tetragonal PbSrCl<sub>2</sub>F<sub>2</sub> (P4mm) / HSEsol / total magnetic moment per atom: 0.00 μ_B/atom
monoclinic InHgCuTe<sub>3</sub> (Cm) / r2SCAN+rVV10 / total magnetic moment per atom: 0.00 μ_B/atom
orthorhombic Sn<sub>2</sub>AgSr<sub>3</sub> (Pnma) / r2SCAN meta-GGA / total magnetic moment per atom: 0.00 μ_B/atom
tetragonal TiZr<sub>2</sub>Mg<sub>2</sub> (I4/mmm) / r2SCAN meta-GGA / total magnetic moment per atom: 0.00 μ_B/atom
monoclinic ThCu<sub>2</sub>Na<sub>2</sub>Se<sub>4</sub> (C2/m) / r2SCAN meta-GGA / total magnetic moment per atom: 0.00 μ_B/atom
orthorhombic Al<sub>2</sub>Fe<sub>3</sub>Y (Cmmm) / r2SCAN meta-GGA / total magnetic moment per atom: 1.19 μ_B/atom
CaCoO2 (Cmcm) / r2SCAN meta-GGA (remark: the magnetic order is undecided) / total magnetic moment per atom: 0.00 μ_B/atom
monoclinic Cu<sub>2</sub>GdO<sub>4</sub> (C2/c) / r2SCAN meta-GGA / total magnetic moment per atom: 0.00 μ_B/atom
rhombohedral GaSiTe (R-3m) / HSE06 hybrid DFT / total magnetic moment per atom: 0.00 μ_B/atom
monoclinic Ga<sub>4</sub>Sb<sub>2</sub>S<sub>9</sub> (P2<sub>1</sub>/m) / r2SCAN+rVV10 / total magnetic moment per atom: 0.00 μ_B/atom
Sr24Hf6O35S (P1) / r2SCAN meta-GGA / total magnetic moment per atom: 0.00 μ_B/atom
rhombohedral Al<sub>2</sub>MgSe<sub>2</sub>S<sub>2</sub> (R-3m) / r2SCAN meta-GGA / total magnetic moment per atom: 0.00 μ_B/atom